| Formula | Case | Functional | Remark | Ti–C distance to the 4 nearest C neighbors [angstrom] | Longitudinal force constant Φ_L(Ti–C) for the 4 C atoms nearest to Ti [eV/Å²] | Ti–Si distance to the 6 nearest Si neighbors [angstrom] | Longitudinal force constant Φ_L(Ti–Si) for the 6 Si atoms nearest to Ti [eV/Å²] |
|---|---|---|---|---|---|---|---|
| 3C-SiC | Ti in an interstitial position, defect charge of +4 | PBEsol | from a small supercell, whose images affect the defect strongly | 1.92 | 17.4 | 2.41 | 11.0 |